Within DFT (PBEsol), the NbRu$_{2}$Ta(110) surface (P4/mmm) (8.6 Å film) is found to have an average nearest-neighbour interatomic distance of 2.626 Å, a slab thickness between the outermost nuclei of 6.654 Å and a minimum atomic pair distance r$_{min}$ of 2.550 Å. GePbSi (Cm) was studied in rSCAN (remark: doubtful: it includes the strain energy of another functional's geometry), where its enthalpy of formation equals 0.23 eV atom⁻¹. Within PBE+D3(BJ), a two-dimensional structure of NbS$_{2}$ (P6$_{3}$/mmc) (2 layers) is found to have a cleaving energy of 0.62 J/m^2. Within r2SCAN meta-GGA, the (010) surface of Sc2InN3 (Immm) (6.9 Å film) is found to have a surface energy of 1.18 J/m^2. the Mg$_{2}$N$_{4}$SiSn(100) surface (I$\bar{4}$) (7.1 Å film) was studied in optB88-vdW, where its workfunction equals 5.31 eV. PtSSe (P2$_{1}$/m) was studied in r2SCAN+D3(BJ), where its enthalpy of formation equals -0.47 eV atom⁻¹. Sn substituting for Ge in ThRu2Ge2 (I4/mmm) (1 in 10) was studied in r2SCAN meta-GGA, where its energy of substitution equals 1.07 eV. the L1₀-ordered AgAu(101) surface (14.4 Å film) was studied in PW91, where its workfunction equals 4.91 eV. SnPb3SeS3 (Pm-3m) was studied in DFT (PBE), where its enthalpy of formation equals -0.49 eV atom⁻¹. Sn$_{As}$ in anti-K2NiF4-type As$_{2}$Ca$_{4}$O (10% Sn) was studied in r2SCAN meta-GGA, where its net magnetic moment of the simulation cell (spin only) equals 0.999 μ_B and its highest spin magnetic moment among all atomic sites equals 0.274 μ_B. Within PBE+D3, V$_{Pb}^{×}$ in I$_{2}$Li$_{4}$PbSe$_{2}$ (P4/mmm) (36-atom cell) (remark: doubtful: the moment doesn't fit the electron count, so bands are partly filled on this k-mesh) is found to have a net magnetic moment of the simulation cell (spin only) of 0.853 μ_B and a highest spin magnetic moment among all atomic sites of 0.340 μ_B. Within DFT-LDA, GeO$_{8}$Si$_{2}$Sn (C2) is found to have a cell volume per atom of 13.8 A^3/atom. Within DFT (PBEsol), the body-centered tetragonal In(001) surface (13.5 Å film) is found to have a mean density of states in a window of roughly ±0.2 eV centred on E$_{F}$ of 0.433 states/eV per atom. Within WC, the (010) surface of brookite TiO2 (Pbca) (13.8 Å film) is found to have a VBM depth below vacuum of 7.80 eV. Experiment gives TiO2 (phase not stated) an ionisation energy of 7.3 eV. Within r2SCAN meta-GGA, a two-dimensional structure of C$_{3}$Pb$_{3}$Si$_{2}$ (P3m1) (2 layers) is found to have a mean density of states in a window of roughly ±0.2 eV centred on E$_{F}$ of 0.184 states/eV per atom. Within optB88-vdW, a two-dimensional structure of rucklidgeite (Bi$_{2}$PbTe$_{4}$) (2 layers) is found to have a VBM depth below vacuum of 5.32 eV.